Crystal	Case	Method	Remark	Result
cubic rocksalt (B1) GaN with beryllium and hafnium substituting 8.33% and 8.33% of the cations, respectively	unstressed, disorder represented by a single Ga40Be4Hf4N48 quasirandom cell	r2SCAN+rVV10	-	cell volume normalized per cation site 19.14 Å3
CaMgSi2O6 glass	reaction Ca-O + NH3 → Ca-NH2 + H-O of one molecule with one Ca-O bond, at one typical 2.41 Å bond of the attacked CaO7 unit, leaving-group O attached to 1 Si and 3 Ca, its other bonds at 98°, 101° and 161° to this one	transition-state theory on r2SCAN+rVV10	not checked against measurements; a learned potential made the glass; other bonds change too; the attacked bond doesn't fully break; no tunnelling or back reaction	lg A at 25 °C (prefactor A in s⁻¹, incl. ZPVE contribution) 13.7; lg A at 400 °C (prefactor A in s⁻¹, incl. ZPVE contribution) 13.3; lg A at 900 °C (prefactor A in s⁻¹, incl. ZPVE contribution) 13.3